WC gives Ge at the In position (GeIn) in a sheet of InSbO<sub>3</sub> (site fraction 1/6) a net spin moment of the cell of 0.985 μB and a largest spin moment on one atom of 0.235 μB. PBEsol+D3 gives a neutral missing Ba atom (VBa) (site 2 of 2) in Ba<sub>2</sub>In<sub>2</sub>O<sub>5</sub> (space group C2/c) (supercell size: 36 atoms) a net spin moment of the cell of 1.958 μB and a largest spin moment on one atom of 0.741 μB. r²SCAN predicts that Ti at the Ga position (TiGa) (site 3 of 3) in ordered Ga<sub>0.875</sub>Al<sub>0.125</sub>As (space group R3) (site fraction 1/14) has a net spin moment of the cell of 0.926 μB and a largest spin moment on one atom of 0.720 μB. r2SCAN+rVV10 predicts that K at the Sr position (KSr) (site 2 of 2) in α-SrSiO<sub>3</sub> (space group C2/c) (site fraction 1/6) has a net spin moment of the cell of 1 μB and a largest spin moment on one atom of 0.101 μB. GGA-PBEsol predicts that Mn substituting for Sb (6-fold site) in Sb4Te3 (space group R-3m) (1 in 28) (remark: doubtful: the moment doesn't fit the electron count, so bands are partly filled on this k-mesh) has a net spin moment of the cell of 4.415 μB and a largest spin moment on one atom of 4.109 μB. r²SCAN predicts that Mg at the Mn position (MgMn) (site 1 of 2) in BiInMn<sub>2</sub>O<sub>6</sub> (space group R3) (site fraction 1/8) has a net spin moment of the cell of 27 μB and a largest spin moment on one atom of 3.958 μB. r2SCAN+rVV10 gives Co at the Ti position (CoTi) in TiO<sub>2</sub>-II (with 12.5% cobalt) (remark: doubtful: the run may have ended in a false, metastable or unconverged electronic or spin state) a net spin moment of the cell of 5 μB and a largest spin moment on one atom of 3.157 μB. GGA-PBEsol gives a neutral Cl interstitial in Na3InCl6 (space group R3) (30-atom cell) a net spin moment of the cell of 1 μB and a largest spin moment on one atom of 0.239 μB.